Calculations on Cu2HfAs2 (space group P-3m1) with DFT-r2SCAN yield a near-Fermi-level density of states (DOS, window half-width ≈ 0.4 eV) of 0.159 states/eV per atom.
Calculations on Sc$_5$SiSe$_2$S$_3$ (space group C2/m, No. 12) with DFT-r2SCAN yield a near-Fermi-level density of states (DOS, window half-width ≈ 0.4 eV) of 0.227 states/eV per atom and an alloy formation enthalpy from the C2/m parent compounds Sc$_5$SiSe$_5$ and Sc$_5$SiS$_5$ of 12.15 meV/atom.
With DFT (LDA), we obtain for Au$_{\mathrm{Rh}}$ in IrRh$_2$Pt (space group P4/mmm, No. 123) (1 out of 16) a near-Fermi-level density of states (DOS, window half-width ≈ 0.4 eV) of 1.258 states/eV per atom.
With DFT-PBEsol, we obtain for cubic palladium disulfide a near-Fermi-level density of states (DOS, window half-width ≈ 0.4 eV) of 0.589 states/eV per atom.
With DFT-r2SCAN, we obtain for Ti$_3$NbC$_2$N$_2$ (space group Pm, No. 6) a near-Fermi-level density of states (DOS, window half-width ≈ 0.4 eV) of 0.348 states/eV per atom.
With AM05, we obtain for a neutral Mg vacancy in Mg4RhNi (space group I422) (24-atom cell) a near-Fermi-level density of states (DOS, window half-width ≈ 0.4 eV) of 0.498 states/eV per atom.
With DFT-HSE06, we obtain for BaCa$_2$Zn$_{11}$ (space group Immm, No. 71) a near-Fermi-level density of states (DOS, window half-width ≈ 0.4 eV) of 0.300 states/eV per atom and an alloy formation enthalpy from the Immm parent compounds Ca$_3$Zn$_{11}$ and Ba$_3$Zn$_{11}$ of -11.01 meV/atom.
With DFT-r2SCAN, we obtain for Sn$_{\mathrm{In}}$ in MnAu$_5$In (space group P4/mmm, No. 123) (1 out of 4) a near-Fermi-level density of states (DOS, window half-width ≈ 0.4 eV) of 0.368 states/eV per atom, a spin polarization ratio near the Fermi energy of -17.15 %, a total spin moment m$_s$ of the cell of 18.38 μB and a maximum atom-resolved spin moment of 4.466 μB.
With DFT-PBEsol, we obtain for Au substituting for Ni in IrNi (space group R-3m) (1 in 16) a near-Fermi-level density of states (DOS, window half-width ≈ 0.4 eV) of 1.520 states/eV per atom.
With DFT-r2SCAN, we obtain for TiBi2 (space group Fddd) a near-Fermi-level density of states (DOS, window half-width ≈ 0.4 eV) of 0.529 states/eV per atom.
With DFT-HSE06, we obtain for neutral V$_{\mathrm{Au}}$ in Au$_2$Cu$_3$Zn$_3$ (space group Pmmm, No. 47) (cell size N$_{atoms}$ = 32) a near-Fermi-level density of states (DOS, window half-width ≈ 0.4 eV) of 0.235 states/eV per atom.
Calculations on Si$_{\mathrm{Ga}}$ in GaAl$_2$C (space group P6$_3$/mmc, No. 194) (x_Si = 25%) with r2SCAN+D4 yield a near-Fermi-level density of states (DOS, window half-width ≈ 0.4 eV) of 0.196 states/eV per atom.